Simulation summary

At the HSE06 level, Hg2AgSb (Amm2) (remark: doubtful: it includes the strain energy of another functional's geometry) shows an E_form of 0.09 eV/atom. Experimentally, UFeAl (P-62m) has a formation enthalpy of -74.1 kJ/mol (high-temperature calorimetry). According to mBEEF, UFeAl (P-62m, #189) (remark: doubtful: it includes the strain energy of another functional's geometry) has an E_form of -0.01 eV/atom. At the LDA level, ReNi4 (I4/m, #87) shows an E_form of -0.11 eV/atom. At the MS-B86bl level, Mn3CuAl4 (Pmmm, #47) (remark: doubtful: it includes the strain energy of another functional's geometry) shows an E_form of -0.22 eV/atom. According to PBEsol, Fe5Ge (P4/mmm, #123) (remark: doubtful: it relaxed to a cell whose proportions differ from the given one's by over 8%) has an E_form of -0.03 eV/atom. According to PET-MAD-S 1.6 (machine-learned potential), Hg4Cd2SeTe5 (Cm, #8) has an E_form of -0.35 eV/atom. At the PBEsol level, SrCaRu2O6 (C2/m, #12) shows an E_form of -1.87 eV/atom. According to LDA, TiCo2Al5 (P2/m) has an E_form of -0.23 eV/atom. According to RPA@r2SCAN, CaAl2ZrO6 (R3, #146) has an E_form of -3.42 eV/atom. At the SevenNet-0 (machine-learned potential) level, SrLaN (P4/nmm) (remark: doubtful: it relaxed to a cell whose proportions differ from the given one's by over 8%) shows an E_form of -0.80 eV/atom. At the PBEsol level, SrRhO6Br (P312, #149) (remark: doubtful: two programs disagree under PBEsol) shows an E_form of -0.99 eV/atom. According to r2SCAN+rVV10, CoPtNi2Si4 (Pm) (remark: doubtful: it includes the strain energy of another functional's geometry) has an E_form of -0.54 eV/atom. According to SevenNet-0 (machine-learned potential), CuInSbS4 (Imma, #74) has an E_form of -0.32 eV/atom. According to HSE06, wurtzite-stannite CZGS has an E_form of -0.57 eV/atom. At the BEEF-vdW level, Ca2MgAu2 (Immm, #71) shows an E_form of -0.67 eV/atom. At the PBEsol level, ErAgPb (P-62m) shows an E_form of -0.43 eV/atom. At the PBEsol level, mercury(II) phosphide (P4_2/nmc, #137) shows an E_form of 0.20 eV/atom. At the r2SCAN level, Ta4AuC2Bi (P-6m2, #187) shows an E_form of -0.30 eV/atom. According to r2SCAN, LiBiO3 (R3c) has an E_form of -1.37 eV/atom. At the r2SCAN level, Cs2LiAgBr2Cl2 (Pmm2, #25) (remark: doubtful: it includes the strain energy of another functional's geometry) shows an E_form of -1.73 eV/atom. According to PBEsol, Mg3PtAu2 (P4/mmm, #123) has an E_form of -0.67 eV/atom. According to RPA@PBEsol, Mn2AlSi (I4/mmm, #139) (ferromagnetic order) (remark: doubtful: it includes the strain energy of another functional's geometry) has an E_form of -0.24 eV/atom. At the LDA level, Au5NiAs (P4/mmm, #123) shows an E_form of 0.15 eV/atom. At the r2SCAN level, NbSn2Se2Te4 (P3m1, #156) (remark: doubtful: it includes the strain energy of another functional's geometry) shows an E_form of -0.19 eV/atom.